bare GaAs(111)B-(2×2), reaction Ga(CH3)3(g) → Ga(CH3)2* + CH3* (dissociative adsorption) at two atoms of one trimer (bare As and bare As), 1.66 nm² cell | r2SCAN+rVV10 | d(Ga–As) at the TS (bond formed): 2.58 Å | d(C–As) at the TS (bond formed): 2.30 Å | transition-state interatomic distance of the Ga–C bond broken in the reaction: 2.35 Å | lower limit of the transition-state imaginary frequency: 148 cm⁻¹